Simulation summary

1. Fe₃Ni (space group R-3m): r2SCAN formation enthalpy -0.05 eV per atom
2. BaSrGe (space group Pnma): HSE06 theoretical band gap 0.33 eV
3. ordered W₀.₅Mo₀.₅Te₂ (space group P-6m2): HSE06+D3 average volume per atom 23.0 A^3/atom
4. scheelite LuVO₄: r²SCAN's bands fitted to HSE06's (with spin-orbit coupling) Eg of the adopted band structure in HSE06 with spin-orbit interaction 4.17 eV